1. TiN(001)/amorphous SiO₂/TiN(001) with an excess of 1.7 O atoms nm⁻², Si atom (bonded to 2 O at 1.66 to 1.76 Å, 1 N at 1.93 Å and 1 Ti at 2.56 Å; 2.9 Å from the defect's centre; 2.0 Å into the amorphous SiO2 from the electrode's outer plane) at H on O's site (2.0 Å into the amorphous SiO2 from the electrode's outer plane) in a stack: LAK ΔSCF on r²SCAN geometries (remark: atoms' shifts narrowly missed their lab check; one small model of the interface; the oxide's binding energies are probably too high) Si 2p XPS peak position in binding energy (E_F = 0, calibrated to one measured peak) 101.73 eV